DFT results

With DFT-r2SCAN, we obtain for an In dangling bond (back-bonded to two P and one O) near the Al<sub>2</sub>O<sub>3</sub>/In-terminated InP(001) interface (0.4 Å into the InP from interface 2, the lower cation-terminated (001) face of InP against Al2O3, total charge +1, reaction: In-H → bare In + H in a nearby bond) (remark: one path at one site in one model; the bonds that change differ from those named; not checked against measurements) an energy of the transition state relative to the neutral passivated site alone and a hole at the valence edge of InP of 0.51 eV.